crystal  symmetry  case  functional  remark  hole effective mass (harmonic mean over directions) [m₀]
MnZnGa4O8  F-43m, cubic  +2% biaxial strain parallel to (111), zero out-of-plane strain  PBEsol  doubtful  3.626
CO2  P4_2/mnm, tetragonal  -  rVV10  doubtful: two programs disagree under rVV10  3.165
W4Se5Te3  Cm, monoclinic  -  r2SCAN+D3(BJ)  -  0.982
C3H12AlN  R3m, rhombohedral  at 3 GPa  r2SCAN+D3(BJ)-ATM  doubtful  2.280
C18H10Cl2O2Se2  P-1, triclinic  at 4 GPa  HSE06+D3  doubtful  3.587
K2SrMnV2O8  P-3m1  -  N12  doubtful  8.467
Ga2Te2ClBr  Cm, monoclinic  constrained to the Al2Te2ClBr lattice  rVV10  -  0.352
Cd2HgZn2Se5  R3m, rhombohedral  -  AK13  -  0.437